First-principles data

Formula, Space group, Case, Method, Work function [eV]
Fe6Ga, "C2/m, monoclinic", (100) slab, DFT-r2SCAN, 4.38
ZrNbCu, "P4/nmm, tetragonal", (110) slab, DFT-r2SCAN, 4.25